the study of a defect (r2SCAN, against HSE06's band edges, with one trapped carrier's self-interaction removed) run on trigonal yttrium mercury oxide (Y2HgO4) in P-3m1, calcium substituting for yttrium finished: defect's formation energy in mid-gap, under the growth that favours it = 1.13 eV
the study of a defect (r2SCAN+rVV10, against HSE06's band edges, with one trapped carrier's self-interaction removed) run on monoclinic Hg3Te2IBr in C2/m, sodium substituting for mercury finished: defect's formation energy in mid-gap, under the growth that favours it = 1.12 eV